Simulation summary

When V_Te× (site 2 of 2) in rhombohedral Co3Te4 (R-3m) (28-atom cell) is calculated with rVV10, the mean outward displacement of first-shell atoms from the defect site is 0.136 Å and the maximum atomic displacement in the host lattice is 0.424 Å.
We ran PBEsol on V_O× (3-fold site) in rhombohedral CeC3O6H3 (R3m) (26-atom cell) and found that its mean outward displacement of first-shell atoms from the defect site is -0.895 Å and its maximum atomic displacement in the host lattice is 1.162 Å.
When a neutral C vacancy (next to 6 Ti) in Ti7VC4 (R3m) (24-atom cell) is calculated with r²SCAN, the mean outward displacement of first-shell atoms from the defect site is 0.023 Å and the maximum atomic displacement in the host lattice is 0.089 Å.
We ran r²SCAN on V_O× (next to 1 Hf and 1 Mo) in trigonal Ba3Hf2MoO9 (P-3m1) (30-atom cell) and found that its mean outward displacement of first-shell atoms from the defect site is 0.039 Å and its maximum atomic displacement in the host lattice is 0.178 Å.
We ran r²SCAN on a neutral As-on-Ga antisite in GaAl3As3Sb (Pmm2) (32-atom cell) and found that its mean outward displacement of first-shell atoms from the defect site is 0.137 Å and its maximum atomic displacement in the host lattice is 0.178 Å.
We ran r2SCAN+rVV10 on V_Se× in trigonal CoSe (P-3m1) (36-atom cell) (remark: doubtful) and found that its mean outward displacement of first-shell atoms from the defect site is -0.059 Å and its maximum atomic displacement in the host lattice is 0.266 Å.
When a neutral Sc-on-Ga antisite (4-fold site) in Sr2ScAu4Ga3 (P-4m2) (30-atom cell) is calculated with r²SCAN, the mean outward displacement of first-shell atoms from the defect site is -0.030 Å and the maximum atomic displacement in the host lattice is 0.236 Å.
We ran r2SCAN+D3(BJ) on V_Se× (site 2 of 6) in monoclinic Hf2Se3Te (Cm) (36-atom cell) and found that its mean outward displacement of first-shell atoms from the defect site is 0.397 Å and its maximum atomic displacement in the host lattice is 0.404 Å.
We ran r²SCAN on V_La× (site 1 of 2) in orthorhombic LaZnAl (Imm2) (24-atom cell) and found that its mean outward displacement of first-shell atoms from the defect site is -0.044 Å and its maximum atomic displacement in the host lattice is 0.169 Å.
When V_C× (next to 3 Nb and 1 Si) in orthorhombic NbSiC2 (Pmn2_1) (32-atom cell) is calculated with r²SCAN, the mean outward displacement of first-shell atoms from the defect site is -0.151 Å and the maximum atomic displacement in the host lattice is 0.278 Å.
We ran r2SCAN+D3(BJ) on v_V× (next to 1 S and 5 Se) in monoclinic Mo2V2S5Se3 (Pm) (24-atom cell) (remark: doubtful: the cell, or its vacuum, may be too small for this result) and found that its mean outward displacement of first-shell atoms from the defect site is 0.145 Å and its maximum atomic displacement in the host lattice is 0.562 Å.
We ran r²SCAN on Co_S× in cattierite (CoS2) (24-atom cell) and found that its mean outward displacement of first-shell atoms from the defect site is 0.060 Å and its maximum atomic displacement in the host lattice is 0.116 Å.
We ran r²SCAN on a neutral V vacancy (13-fold site) in V6Ge2P (P31m) (27-atom cell) and found that its mean outward displacement of first-shell atoms from the defect site is -0.028 Å and its maximum atomic displacement in the host lattice is 0.095 Å.
When V_Sb× (site 1 of 2) in monoclinic Sc4Sb2PS (P2/m) (32-atom cell) is calculated with r²SCAN, the mean outward displacement of first-shell atoms from the defect site is 0.035 Å and the maximum atomic displacement in the host lattice is 0.049 Å.
When V_In× (11-fold site) in tetragonal ScCoIn5 (P4/mmm) (28-atom cell) is calculated with r²SCAN, the mean outward displacement of first-shell atoms from the defect site is -0.141 Å and the maximum atomic displacement in the host lattice is 1.391 Å.
We ran r²SCAN on a neutral La vacancy (next to 12 La) in MgLa7 (Fm-3m) (32-atom cell) and found that its mean outward displacement of first-shell atoms from the defect site is 0.100 Å and its maximum atomic displacement in the host lattice is 0.100 Å.